We ran r²SCAN+SOC on Ta₃V₃In₂ intermetallic in I4mm and found that its DOS near EF (about ±0.2 eV) is 0.671 states/eV per atom.

We ran LAK on Mg₅Sc₃ intermetallic in I4/mmm and found that its DOS near EF (about ±0.2 eV) is 0.769 states/eV per atom.

We ran DFT-r2SCAN on SrVSbO₆ in P1 and found that its median optical transition energy is 6.455 eV.

We ran MACE-MPA-0 (machine-learned potential) on ordered Ta₀.₅Nb₀.₅C in P6̄m2 (at 5 gigapascals) and found that its V/N is 11.1 Å^3/atom.

We ran DFT-PBEsol on Sc5BiSe4 in Immm and found that its V/N is 20.9 Å^3/atom.

When MnN2S2 in P-3m1 is calculated with RPA@r²SCAN, the enthalpy of formation is -0.48 eV/atom.

When ZrAgGa intermetallic in P6₃/mmc (with the lattice vectors of ZrCuGa) is calculated with OFR2, the computed band-gap energy is 0.00 eV.

We ran WC on tin carbide (SnC) in P6₃mc and found that its V/N is 15.9 Å^3/atom.